Simulation summary

Within r2SCAN, WHf2CN2 in No. 156 (fixed Nb2WCN2 cell) is found to have a ρλ along the c-axis of 46.06 10⁻¹⁶ Ω m².